Calculated properties

According to r2SCAN meta-GGA, Pt2NbAl [P4/mmm] has a shear modulus of 79.6 GPa, a Young's modulus of 214 GPa, a Poisson ratio of 0.34, a density of 13.9 g/cm³, a hydrostatic bulk modulus of 227 GPa and a universal anisotropy index of 1.2. According to r2SCAN meta-GGA, Pd3Zn4 [R-3m] has a shear modulus of 21.7 GPa, a Young's modulus of 61.6 GPa, a Poisson ratio of 0.42, a density of 9.08 g/cm³, a hydrostatic bulk modulus of 127 GPa and a universal anisotropy index of 3.6. According to r2SCAN meta-GGA, Na2B2S5 [Pnma] has a shear modulus of 7.5 GPa, a Young's modulus of 19.5 GPa, a Poisson ratio of 0.30, a density of 1.95 g/cm³, a hydrostatic bulk modulus of 15.9 GPa and a universal anisotropy index of 3.2. At the r2SCAN meta-GGA level, BaIr2GaAs [I4mm] shows a shear modulus of 50.0 GPa, a Young's modulus of 123 GPa, a Poisson ratio of 0.23, a density of 10.4 g/cm³, a hydrostatic bulk modulus of 66.8 GPa and a universal anisotropy index of 1.2. According to r2SCAN meta-GGA, Ca3In2Al [Cmmm] has a shear modulus of 23.8 GPa, a Young's modulus of 59.2 GPa, a Poisson ratio of 0.24, a density of 3.81 g/cm³, a hydrostatic bulk modulus of 38.6 GPa and a universal anisotropy index of 3.5. According to r2SCAN meta-GGA, CoPt9Cu2 [P4/mmm] has a shear modulus of 83.1 GPa, a Young's modulus of 224 GPa, a Poisson ratio of 0.35, a density of 18.6 g/cm³, a hydrostatic bulk modulus of 245 GPa and a universal anisotropy index of 0.37. At the r2SCAN meta-GGA level, Al4Sb2O9 [Pbam] shows a shear modulus of 80.6 GPa, a Young's modulus of 199 GPa, a Poisson ratio of 0.23, a density of 4.68 g/cm³, a hydrostatic bulk modulus of 124 GPa and a universal anisotropy index of 0.31. According to r2SCAN+rVV10, Sr2OTe [Cmcm] has a shear modulus of 23.7 GPa, a Young's modulus of 60.6 GPa, a Poisson ratio of 0.28, a density of 4.72 g/cm³, a hydrostatic bulk modulus of 44.6 GPa and a universal anisotropy index of 0.95. According to r2SCAN meta-GGA, Y3InS6 [Cmc21] has a shear modulus of 31.5 GPa, a Young's modulus of 81.8 GPa, a Poisson ratio of 0.30, a density of 4.03 g/cm³, a hydrostatic bulk modulus of 66.8 GPa and a universal anisotropy index of 0.58. At the r2SCAN+rVV10 level, C20H36NiS8 [P-1] shows a shear modulus of 5.0 GPa, a Young's modulus of 12.8 GPa, a Poisson ratio of 0.29, a density of 1.48 g/cm³, a hydrostatic bulk modulus of 8.8 GPa and a universal anisotropy index of 7.8. At the r2SCAN meta-GGA level, Sr2IrPdGa4 [Amm2] shows a shear modulus of 27.5 GPa, a Young's modulus of 71.9 GPa, a Poisson ratio of 0.30, a density of 7.23 g/cm³, a hydrostatic bulk modulus of 58.6 GPa and a universal anisotropy index of 1.1. At the r2SCAN+rVV10 level, Ba4Gd2Cd3S10 [Cmc21] shows a shear modulus of 24.6 GPa, a Young's modulus of 63.6 GPa, a Poisson ratio of 0.30, a density of 5.07 g/cm³, a hydrostatic bulk modulus of 51.3 GPa and a universal anisotropy index of 0.36. According to r2SCAN meta-GGA, SrScAu2Ga2 [P-3m1] has a shear modulus of 39.3 GPa, a Young's modulus of 100 GPa, a Poisson ratio of 0.28, a density of 8.52 g/cm³, a hydrostatic bulk modulus of 71.0 GPa and a universal anisotropy index of 0.79. At the r2SCAN meta-GGA level, Sr2PtCuP2 [P-6m2] shows a shear modulus of 45.4 GPa, a Young's modulus of 115 GPa, a Poisson ratio of 0.27, a density of 6.41 g/cm³, a hydrostatic bulk modulus of 79.7 GPa and a universal anisotropy index of 0.23. According to r2SCAN meta-GGA, Ba3ZnRuIrO9 [P-3m1] has a shear modulus of 49.4 GPa, a Young's modulus of 130 GPa, a Poisson ratio of 0.32, a density of 7.37 g/cm³, a hydrostatic bulk modulus of 119 GPa and a universal anisotropy index of 0.32. At the r2SCAN meta-GGA level, Mg7Ag [Fm-3m] shows a shear modulus of 9.8 GPa, a Young's modulus of 27.3 GPa, a Poisson ratio of 0.40, a density of 2.71 g/cm³, a hydrostatic bulk modulus of 43.6 GPa and a universal anisotropy index of 48.